First-principles data

With r²SCAN+rVV10, we obtain for La-ended X1 oxyorthosilicate-type La2SiO5(010) covered by Sb(0001) (remark: this method failed a lab check: a work of adhesion's change between two substrates) a work of separation of 0.390 J/m², a work of adhesion (at most twice the metal's surface energy) of 0.386 J/m² and a contact angle of 73.4 degrees. Calculations on a Sr2TiO4(001) [I4/mmm]/MgAl2O4(100) [Fd-3m] junction with r²SCAN+rVV10 yield a shortest distance across of 1.78 Å.